DFT results

crystal & case & functional & remark & result \\
\hline
tetragonal P42/nmc Hf$_{0.5}$Zr$_{0.5}$O$_2$ with La and P substituting 9.38% and 9.38% of the cations, respectively & cell and ions relaxed to zero stress, single Hf$_{13}$Zr$_{13}$La$_3$P$_3$O$_{64}$ SQS cell & r2SCAN & the same calculation in r2SCAN+rVV10 missed its lab check; the tetragonal cell is distorted, and is tetragonal only on average & average clamped static dielectric constant 32.6; smallest principal value of ε$_r$^S (static) 26.3; intermediate principal static dielectric constant at constant strain 33.7; maximum principal static dielectric constant, strain-clamped 37.9 \\
m-phase Hf$_{0.5}$Zr$_{0.5}$O$_2$ (P21/c) with a titanium content of 12.5% of all cations & in-plane cell vectors of the polar phase's (111) plane scaled by -2% biaxial strain, own orientation of lowest energy, one special quasi-random Hf$_{14}$Zr$_{14}$Ti$_4$O$_{64}$ cell & PBEsol & not checked against measurements; the monoclinic phase is strongly distorted & average clamped static dielectric constant 36.6; out-of-plane static dielectric constant at constant strain, long axis about 55° and twofold axis about 55° off the film normal, the normal lying in its acute angle 39.9; average high-frequency dielectric constant ε$_∞$ 5.36; smallest principal value of ε$_r$^S (static) 17.3; intermediate principal static dielectric constant at constant strain 27.1; maximum principal static dielectric constant, strain-clamped 65.3 \\